Calculated properties

V_O–H complex with a single H in a-InGaZnO$_{4}$ (quenched at 270 K/ps), averaged over sites
functional: r2SCAN + transition-state theory
remark: a learned potential made the glass; not checked against measurements; in r2SCAN it would probably ionise first at some sites
log10 rate constant (s⁻¹) at 100 °C for transfer of H from metal to oxygen forming OH, lowest-barrier path, charge state +1: -2.3
log10 rate constant (s⁻¹) at 250 °C for transfer of H from metal to oxygen forming OH, lowest-barrier path, charge state +1: 2.1
log10 rate constant (s⁻¹) at 400 °C for transfer of H from metal to oxygen forming OH, lowest-barrier path, charge state +1: 4.7